ZrB2 [P6/mmm], Ge migration by the interstitial mechanism; PBEsol on r²SCAN geometries (remark: not checked against measurements); migration barrier within the (001) plane 4.72 eV; E_m (3D), upper bound 4.87 eV
iridium monosilicide [Pnma, #62], vacancy-assisted Pd migration, replacing iridium, paired with an iridium vacancy, b the shortest and c the longest axis; PBEsol on r²SCAN geometries (remark: not checked against measurements; an upper bound; activation energies built on it missed their lab check); diffusion barrier along [010] 3.08 eV; upper bound on E_m for in-plane migration in (100) 3.37 eV; E_m (3D), upper bound 3.36 eV; energy of the highest solute–vacancy exchange transition state above the lowest-energy solute–vacancy pair 3.08 eV
TaN [P-6m2], In migration by the interstitial mechanism; optB86b-vdW on r²SCAN geometries (remark: not checked against measurements); migration barrier within the (001) plane 3.50 eV; E_m (3D), upper bound 3.81 eV; dissolution energy of In at the rate-limiting saddle point (reference: bulk indium) 18.57 eV; energy of the true interstitial relative to the lowest-energy configuration, in which it occupies a host site 0.61 eV; E_m for the direct interstitial mechanism, solute never residing on a host site 3.04 eV
diffusion of the pair of substitutional B and a vacancy on Si sites along the Σ11 (113)[1-10] symmetric tilt grain boundary in fluorite CoSi2; RPBE (remark: not checked against measurements; a lower path may exist); diffusion barrier along [1-10] 1.85 eV; diffusion barrier along [33-2] 2.36 eV; minimum migration barrier over directions, relative to the bulk value 0.49 eV; migration barrier in the easiest direction minus the bulk's, plus the segregation energy -1.41 eV
Nb4N3 [I4/mmm, #139], vacancy-assisted Mo migration, replacing niobium, with a niobium-site vacancy as its partner; PBEsol on r²SCAN geometries (remark: not checked against measurements; activation energies built on it missed their lab check); migration barrier within the (001) plane 3.53 eV; E_m (3D), upper bound 4.64 eV; energy of the highest solute–vacancy exchange transition state above the lowest-energy solute–vacancy pair 3.26 eV
Ni2Al3 [P-3m1, #164], vacancy-assisted K migration, replacing nickel, with a nickel-site vacancy as its partner; PBEsol on r²SCAN geometries (remark: not checked against measurements; an upper bound; activation energies built on it missed their lab check); migration barrier within the (001) plane 3.09 eV; E_m (3D), upper bound 3.78 eV; energy of the highest solute–vacancy exchange transition state above the lowest-energy solute–vacancy pair 2.61 eV
diffusion of the pair of substitutional Ni and a vacancy on Ti sites along the (131) twin boundary in C54 TiSi2, a shortest, c longest; RPBE (remark: not checked against measurements; a path might leave an antisite behind; a lower path may exist); diffusion barrier along [10-1] 3.25 eV; E_m in the plane, perpendicular to [10-1] 4.02 eV; minimum migration barrier over directions, relative to the bulk value -0.49 eV; migration barrier in the easiest direction minus the bulk's, plus the segregation energy -1.83 eV
tungsten carbide [P-6m2, #187], vacancy-assisted vanadium migration, replacing tungsten, with a tungsten-site vacancy as its partner; RPBE on r²SCAN geometries (remark: not checked against measurements; activation energies built on it missed their lab check); migration barrier within the (001) plane 3.58 eV; E_m (3D), upper bound 4.03 eV; energy of the highest solute–vacancy exchange transition state above the lowest-energy solute–vacancy pair 2.68 eV
diffusion of the pair of substitutional Co and a vacancy on Al sites in bulk Al3Sc; RPBE (remark: the same calculation in r2SCAN missed its lab check); E_mig 1.28 eV
ruthenium monosilicide [Pm-3m, #221], vacancy-assisted Ag migration, replacing silicon, with a silicon-site vacancy as its partner; RPBE on r²SCAN geometries (remark: not checked against measurements; activation energies built on it missed their lab check); 3D migration barrier 2.11 eV; energy of the highest solute–vacancy exchange transition state above the lowest-energy solute–vacancy pair 2.11 eV
diffusion of the pair of substitutional P and a vacancy on Al sites in bulk CsCl-type RhAl; r²SCAN (remark: not checked against measurements); E_mig 2.43 eV
cubic zinc sulfide, vacancy-assisted diffusion of substitutional Si on Zn sites, path: the lowest for long-range travel, charge 0; r²SCAN (remark: not checked against measurements); E_mig 2.25 eV; ΔV_m (> 0 if the migration barrier rises under compression) -7.2 Å³; biaxial strain sensitivity of the activation energy for migration, (001) plane, tension positive, signed minimum over orientations -54 meV/%; dE_m/dε for in-plane biaxial strain, (001) plane (ε > 0 in tension, max. over orientations) 145 meV/%; minimum strain derivative of the migration barrier over orientations, uniaxial stress along [110] (tensile strain positive) -32 meV/%; highest change in migration barrier per unit tensile strain over all orientations, uniaxial stress along [110] 78 meV/%
dinickel silicide [Pnma, #62], diffusion of interstitial Pd, lattice constants ordered as b < a < c; RPBE on r²SCAN geometries (remark: not checked against measurements; the whole cell distorts, so it may depend on the cell's size); diffusion barrier along [010] 1.24 eV; 3D migration barrier 1.39 eV; dissolution energy of Pd at the rate-limiting saddle point (reference: bulk palladium) 3.92 eV
alpha-quartz germanium dioxide [P3121, #152], diffusion of interstitial Hf, path: the lowest for long-range travel along one line, charge +4; GGA-PBEsol (remark: not checked against measurements); E_mig 1.05 eV
Ta5N6 [P63/mcm], Os migration by the interstitial mechanism; RPBE on r²SCAN geometries (remark: not checked against measurements; may be a little too low, as the path may rely on the cell's periodic images); migration barrier within the (001) plane 2.66 eV; E_m (3D), upper bound 3.98 eV; dissolution energy of Os at the rate-limiting saddle point (reference: bulk osmium) 8.37 eV
diffusion of the interstitial O in bulk C11b MoSi2; GGA-PBEsol (remark: not checked against measurements); E_mig 0.87 eV